Calculated properties

Ni3Fe2(100) surface in C2/m, 3.6 Å slab / DFT-PBEsol / net magnetic moment 1.60 μB/atom
NiMoSi, slab cut parallel to the (110) plane, thickness t ≈ 10 Å (ordered-cell indices), Nb substitution at the outermost Mo sites / DFT (r2SCAN) / net magnetic moment 0.22 μB/atom
NiRb2O2 in I4/mmm / PBE+U / net magnetic moment 0.40 μB/atom
FeSi-type CrSi(001) surface, 9.2 Å slab / DFT-PBE (remark: doubtful) / net magnetic moment 0.31 μB/atom